Simulation summary

cubic AlAuTi (F-43m, cubic)
functional: r2SCAN shifted to the HSE06 gap
refractive index at long wavelengths: 4.59
electronic permittivity: 21.1
refractive index at 589 nm: 5.08
onset of direct absorption at 1 per μm: 1.24 eV
calculated onset above band gap: 0.18 eV
onset of direct absorption at 10 per μm: 1.47 eV

C11H20Cl2GeN2 (Cc)
functional: r2SCAN+rVV10 shifted to the HSE06 gap
refractive index at long wavelengths: 1.70
electronic permittivity: 2.91
refractive index at 589 nm: 1.74
birefringence at long wavelengths: 0.091
birefringence at 589 nm: 0.097
Abbe number: 31

UTe2Br2 (C2/m)
functional: r2SCAN+rVV10 shifted to the HSE06 gap
refractive index at long wavelengths: 2.91
electronic permittivity: 8.48
refractive index at 589 nm: 3.15
birefringence at long wavelengths: 0.570
birefringence at 589 nm: 1.409
onset of direct absorption at 1 per μm: 1.05 eV

orthorhombic MoRb2S4 (Pnma, orthorhombic)
functional: r2SCAN+rVV10 shifted to the HSE06 gap
refractive index at long wavelengths: 2.31
electronic permittivity: 5.35
refractive index at 589 nm: 2.64
birefringence at long wavelengths: 0.038
birefringence at 589 nm: 0.103
onset of direct absorption at 1 per μm: 2.45 eV

C5H7N5O2S (P21/c)
functional: r2SCAN+rVV10 shifted to the HSE06 gap
refractive index at long wavelengths: 1.70
electronic permittivity: 2.90
refractive index at 589 nm: 1.73
birefringence at long wavelengths: 0.192
birefringence at 589 nm: 0.212
Abbe number: 32

triclinic OsSrLi2Cl8 (P-1, triclinic)
functional: r2SCAN+rVV10 shifted to the HSE06 gap
refractive index at long wavelengths: 1.91
electronic permittivity: 3.64
refractive index at 589 nm: 1.99
birefringence at long wavelengths: 0.133
birefringence at 589 nm: 0.245
onset of direct absorption at 1 per μm: 2.04 eV

thenardite-type Ag2SO4
functional: r2SCAN shifted to the HSE06 gap
refractive index at long wavelengths: 1.80
electronic permittivity: 3.23
refractive index at 589 nm: 1.82
birefringence at long wavelengths: 0.031
birefringence at 589 nm: 0.035
Abbe number: 43
experimental value: refractive index = 1.758

C10H13BrO4S (P-1)
functional: r2SCAN+rVV10 shifted to the HSE06 gap
refractive index at long wavelengths: 1.70
electronic permittivity: 2.90
refractive index at 589 nm: 1.73
birefringence at long wavelengths: 0.094
birefringence at 589 nm: 0.110
Abbe number: 39

tetragonal TlFeAs2O8 (I-4m2, tetragonal)
functional: r2SCAN+U shifted to the HSE06 gap
refractive index at long wavelengths: 2.06
electronic permittivity: 4.25
refractive index at 589 nm: 2.14
birefringence at long wavelengths: 0.108
birefringence at 589 nm: 0.112
Abbe number: 16

orthorhombic HfRb2H6 (Ama2, orthorhombic)
functional: r2SCAN shifted to the HSE06 gap
refractive index at long wavelengths: 1.88
electronic permittivity: 3.54
refractive index at 589 nm: 1.94
birefringence at long wavelengths: 0.075
birefringence at 589 nm: 0.088
Abbe number: 23

monoclinic Na2KRbI4 (P2/m, monoclinic)
functional: r2SCAN+rVV10 shifted to the HSE06 gap
refractive index at long wavelengths: 1.78
electronic permittivity: 3.17
refractive index at 589 nm: 1.82
birefringence at long wavelengths: 0.006
birefringence at 589 nm: 0.007
Abbe number: 26

monoclinic AgSiF5 (C2/c, monoclinic)
functional: r2SCAN shifted to the HSE06 gap
refractive index at long wavelengths: 1.46
electronic permittivity: 2.12
refractive index at 589 nm: 1.46
birefringence at long wavelengths: 0.018
birefringence at 589 nm: 0.019
Abbe number: 91

triclinic Mn2OF2 (P1, triclinic)
functional: r2SCAN+U shifted to the HSE06 gap
refractive index at long wavelengths: 1.70
electronic permittivity: 2.89
refractive index at 589 nm: 1.73
birefringence at long wavelengths: 0.009
birefringence at 589 nm: 0.010
Abbe number: 30

BaPaNbO6 (P-31c)
functional: r2SCAN shifted to the HSE06 gap
refractive index at long wavelengths: 1.96
electronic permittivity: 3.85
refractive index at 589 nm: 2.01
birefringence at long wavelengths: 0.153
birefringence at 589 nm: 0.169
Abbe number: 30

orthorhombic ZnMg3O4 (Pmmm, orthorhombic)
functional: r2SCAN shifted to the HSE06 gap
refractive index at long wavelengths: 1.77
electronic permittivity: 3.13
refractive index at 589 nm: 1.79
birefringence at long wavelengths: 0.013
birefringence at 589 nm: 0.014
Abbe number: 55

ScMoO4Cl (P4/nmm)
functional: r2SCAN shifted to the HSE06 gap
refractive index at long wavelengths: 1.93
electronic permittivity: 3.72
refractive index at 589 nm: 1.98
birefringence at long wavelengths: 0.013
birefringence at 589 nm: 0.017
Abbe number: 26